| Crystal | System | Theory | Remark | CBM depth below vacuum [eV] |
|---|---|---|---|---|
| InSe | sheet, two layers, turned 180°, Se over a hollow | PBE+D3 | - | 4.68 |
| SeTeW | freestanding sheet, two layers, parallel, Se over a hollow | PBE+D3(BJ) | doubtful | 3.17 |
| MoTe₂ | freestanding sheet | HSE | - | 3.58 |
| SSeW | freestanding sheet, two layers, parallel, S over Se | r2SCAN+D3(BJ)+SOC | doubtful | 3.43 |
| MoSe₂ | freestanding sheet | LDA | - | 3.96 |
| GaSe | freestanding sheet | revPBE+D3(BJ) | - | 3.58 |
| S₂W | freestanding sheet | RPBE | - | 3.64 |
| InTe | freestanding sheet, two layers, turned 180°, Te over In | PBE+D3(BJ) | - | 4.11 |